O(2×2)/Ru(0001) surface with hcp-site O at 1/4 ML coverage, C atom (bonded to 2 H, O and C; one of 3 alike) of intact adsorbed (3-aminopropyl)triethoxysilane, coverage = 0.57/nm2 by r²SCAN on r²SCAN+rVV10 geometries (remark: the hole is probably overscreened in this small cell) -> Bader charge of C (with the core hole, counting its charge) -0.57 e, adsorbate's gain of Bader electrons with the core hole (which overstates the charge transfer) 0.30
clean (100) facet of the cubic polymorph of TaN (distorted structure), C atom (bonded to 2 H, C and Ga; one of 2 alike) of intact adsorbed GaEt3, coverage = 0.65/nm2 by r²SCAN on r²SCAN+rVV10 geometries (remark: the thin slab distorts; the surface is metastable, as it has a lower form) -> Bader charge of C (ground state) -0.29 e, range of the initial-state C 1s shifts over the like atoms (highest less lowest) 0.30 eV